amorphous InGaZnO4 (cooled at 270 K/ps), H atom (neighbours Ga at 1.67 Å (which has 3 O), In at 1.88 Å (5 O); nearest O at 2.53 and 2.56 Å; H at 2.20 Å) at an O vacancy holding two H (charge 0; as two H on metals; the missing O was bonded to 1 In, 1 Ga and 2 Zn; nearest metals Ga at 1.8 Å, Zn at 2.0 Å, In at 2.2 Å, Zn at 2.3 Å and In at 3.6 Å) by r2SCAN meta-GGA (remark: such values missed their lab check, which had only other elements; a learned potential made the glass) => C_Q (e²qQ/h) of ²H 0.088 MHz, electric field gradient asymmetry parameter 0.02
gas-phase dissociative electron attachment e⁻ + Mg(vinyl)Cl → Mg(vinyl)⁻ + Cl by PBE0-D3(BJ)//ωB97X-D3(BJ) (remark: not checked against measurements) => thermochemical threshold E<sub>th</sub>(0 K) 3.82 eV
amorphous SiO<sub>2</sub> with an areal OH density of 4.1 groups/nm², reaction O-H* + SiH3(NEt2) → O-SiH3* + HNEt2 (first ligand exchange), slab model with a 1.45 nm² lateral cell by r²SCAN+rVV10 (remark: one patch of a glass that a learned potential made) => length of the newly formed Si-O bond in the product 1.66 Å
reaction AsO<sub>2</sub>Cl(g) + e⁻ → AsO<sub>2</sub>⁻(g) + Cl(g) by r²SCAN-D4//ωB97X-D3(BJ) (remark: not checked against measurements) => thermochemical threshold E<sub>th</sub>(0 K) -0.71 eV
Si substituting for Ni at the coincidence interface of NiAl(110) with two sheets of graphene, one solute atom per 1.04 nm², matched at 9:20 surface cells, rotated by 30°, graphene strained by 0.8% and -1.2% by r²SCAN+rVV10 (remark: not checked against measurements; an idealized interface, with no sites tried inside the graphene; a lower, rearranged form isn't counted) => substitutional-solute segregation energy to the NiAl fracture surface from bulk NiAl (negative for favorable segregation) -1.42 eV
polar Pca2₁ HfO<sub>2</sub> containing Ca on 3.12% of cation sites together with compensating O-site vacancies on 1.56% of O sites, polar-phase (001) in-plane lattice, ε<sub>∥</sub> = +2%, this phase in its lowest-energy epitaxial orientation, single quasirandom Hf<sub>31</sub>CaO<sub>63</sub> supercell by r²SCAN+rVV10 => ECN(Ca) 5.9, mean bond length at Ca sites 2.310 Å, ECN(Hf) 6.6, mean bond length at Hf sites 2.135 Å, ECN(O) 3.3, mean bond length at O sites 2.137 Å
coincidence interface of Ir(111) with N-terminated WC-type TaN(0001), 16:13 heterointerface supercell, azimuthal angle 13.9°, misfit strain of 2.7% and 2.7% accommodated in TaN by r2SCAN meta-GGA (remark: an idealized interface) => lowest formation energy of an interfacial Ir vacancy (against bulk Ir) 0.72 eV, lowest formation energy of an interfacial Ir interstitial (against bulk Ir) 0.19 eV
the aqueous cleavage of the Ge-O bond of Ge(OH)3-OSiH3 (a cluster model of SiGe's oxide) by HCl, 3 further explicit waters, etchant at 1 mol/L, its parts already together, associative path by ωB97M-V/SMD//B3LYP-D4 (remark: this method missed its lab check) => free energy of the pre-reaction complex with respect to the isolated reactants at 25 °C 13.3 kJ mol⁻¹, ΔG<sub>TS1</sub> relative to the sum of the isolated reactants (Ge–Cl bond making, T = 25 °C) 27.3 kJ mol⁻¹, Gibbs free energy at 25 °C of adduct intermediate Int1 referenced to the infinitely separated reactants 20.7 kJ mol⁻¹, Gibbs free energy of TS2 (2 H transfers) relative to the separated reactants at 25 °C 28.9 kJ mol⁻¹, relative free energy at 25 °C of the adduct formed as the second intermediate, with the sum of the isolated reactants set to zero 28.1 kJ mol⁻¹, ΔG(TS3, Ge–O cleavage) vs. separated reactants at 25 °C 30.3 kJ mol⁻¹
CH<sub>3</sub>O(a) → CH<sub>3</sub>(a) + O(a) on the Pt(111) facet by r²SCAN+rVV10//rev-vdW-DF2 (remark: the same calculation in rev-vdW-DF2 missed its lab check) => activation energy (E<sub>a</sub>) relative to the adsorbed reactant state 1.49 eV
reaction between surface-bound NiCl<sub>2</sub> and Al that leaves AlCl and NiCl adsorbed on a NiAl(110) surface terminated by both aluminum and nickel by harmonic transition-state theory on rev-vdW-DF2 (remark: this method missed its lab check on barriers; a lower minimum than the products' lies just after the saddle) => lg(k<sub>rev</sub>/s⁻¹) at 300 °C, site-normalised, unit coverages 3.5
gaseous SnMe3(SiH3)⁺, doublet, cation of: trimethyl(silyl)tin by ωB97X-D3(BJ) => Sn Hirshfeld charge 0.60 e, Hirshfeld group charge of each methyl ligand 0.01 e, total charge of the silyl moiety in the Hirshfeld scheme 0.36 e, Hirshfeld spin density on Sn 0.28, Hirshfeld spin population on each methyl ligand 0.05, Hirshfeld spin population (N<sub>α</sub> − N<sub>β</sub>) of the SiH₃ moiety 0.58
the gas-phase dissociative electron attachment e⁻ + CF3CF2CHF2 → CHF2CFCF3⁻ + F, parent molecule: 1,1,1,2,2,3,3-heptafluoropropane by PBE0-D3(BJ)//ωB97X-D3(BJ) (remark: not checked against measurements) => thermochemical threshold E<sub>th</sub>(0 K) 2.64 eV